DFT results

Sr2ScBiO6 (Fm-3m); TM; E_form -2.54 eV atom⁻¹
U2N3I3 (Pm); r²SCAN+rVV10; E_form -1.13 eV atom⁻¹